Within optB86b-vdW, BaYAgS2Se in Cmcm (remark: doubtful: it includes the strain energy of another functional's geometry) is found to have a heat of formation of -1.73 eV per atom.
Within DFT (r2SCAN), MgY2GeO6 in #148 is found to have a calculated bandgap energy of 5.78 eV.
ordered Al0.75Ga0.25P0.5As0.5 in #38 (ε_[100] = -0.8%, uniaxial) was studied in DFT (r2SCAN), where its min. optical phonon freq. at Γ (imag. as negative) equals 80.68 cm^-1, its relative permittivity ε_r (electronic contribution, averaged over directions) equals 8.351 and its zero-frequency electronic refractive index (directional average) equals 2.890.
Ta2Nb4Mo5W intermetallic in #8 was studied in DFT (r2SCAN), where its average volume per atom equals 16.7 Å3/atom.
Within DFT (r2SCAN), Fr2Na6Te3Se in Fmm2 is found to have a total (electronic + ionic) dielectric constant of 8.2.
V6Pd2CuAu intermetallic in #38 (ε_[001] = -2%, uniaxial) was studied in DFT (r2SCAN), where its average volume per atom equals 13.8 Å3/atom.
Within PET-OMAD-S (machine-learned potential), magnesium tin sulfide (Mg4SnS5) in #71 (remark: without LO-TO splitting) is found to have a maximum zone-center phonon frequency (no LO-TO splitting) of 326 cm^-1.
manganese tin tantalum sulfide (MnSnTaS6) in #156 was studied in DFT (r2SCAN) (remark: doubtful: it includes the strain energy of another functional's geometry), where its heat of formation equals -0.79 eV per atom.
Within rev-vdW-DF2, TiTaWMo in Pm is found to have a calculated bandgap energy of 0.00 eV.
Within MACE-MPA-0 (machine-learned potential), Nb4V2CN in #164 is found to have an average volume per atom of 14.2 Å3/atom.
BaCa2LaNi in P4/mmm was studied in DFT (r2SCAN), where its lattice parameter a equals 5.913 Å, its unit cell dimension c equals 5.331 Å, its mass density equals 3.697 g/cm3 and its avg. NN distance r_NN equals 3.045 Å.
Within PET-OMat-S (machine-learned potential), ordered Ge0.5Si0.5MoSb in #115 is found to have a bulk modulus K of 129 GPa.
Within PET-OMat-S (machine-learned potential), Ir4Ni intermetallic in #87 is found to have a C44 of 192.6 GPa, an isotropic Poisson ratio (VRH) of 0.273, a polycrystalline longitudinal sound velocity of 5.114 km/s, a polycrystalline transverse sound velocity of 2.859 km/s and a θ_D^el of 394.5 K.
ordered Cd0.6Zn0.4S0.2Te0.8 in #160 was studied in DFT-PBEsol, where its bulk modulus K equals 47 GPa.
Within PET-OMat-S (machine-learned potential), calcium zinc gallium silicide (CaZn2GaSi) in #107 is found to have a C44 of 46.62 GPa, an isotropic Poisson ratio (VRH) of 0.222, a polycrystalline longitudinal sound velocity of 4.984 km/s, a polycrystalline transverse sound velocity of 2.978 km/s and a θ_D^el of 369.5 K.
Zn3Cd3SeTe5 in #156 was studied in DFT (LDA) (remark: doubtful: the gap is so narrow that the bands may be inverted), where its m_e* equals 0.07 m_e.